First-principles data

gaseous NbO(OH)⁻, quartet, anion of: hydroxooxoniobium; B2GP-PLYP-D3(BJ)//ωB97X-D3(BJ) (remark: the doublet is spin-contaminated, so the true gap may differ much; a ground state's spin is unsure); E_elec(S = 1/2) − E_elec(S = 3/2) 0.10 eV